CHGNet 0.3.0 (machine-learned potential) gives TiMoGe2Si2 (Amm2) (-2% uniaxial strain along [001]) a strain energy per atom of 2.229 meV per atom and a uniaxial stress σ (positive in tension) of -2.181 GPa.

SevenNet-l3i5 (machine-learned potential) predicts that MgZnSe2 (R-3m, rhombohedral) (-3.6% equibiaxial strain in (10-10), other strain components zero) has a strain energy per atom of 27.74 meV per atom and an average in-plane stress (σ_xx + σ_yy)/2 (tensile > 0) of -6.670 GPa.

GGA-PBEsol predicts that BiMoN3 (Cmcm, orthorhombic) (-3% biaxial strain parallel to (001)) has a strain energy per atom of 23.38 meV per atom and an average in-plane stress (σ_xx + σ_yy)/2 (tensile > 0) of -9.613 GPa.

rVV10 gives AgNCO (P21/m, monoclinic) (-1% biaxial strain parallel to (001)) a strain energy per atom of 0.240 meV per atom and an average in-plane stress (σ_xx + σ_yy)/2 (tensile > 0) of -0.261 GPa.